Computed values

tetragonal TiCrO₄ (space group I4₁md); r2SCAN+U; highest magnetic moment on any atom: 1.85 μB; μ_0M_s: 0.39 T; magnitude of the spin polarisation P at the Fermi energy: 100 %; E(lowest non-FM order) − E(FM): 24 meV per magnetic atom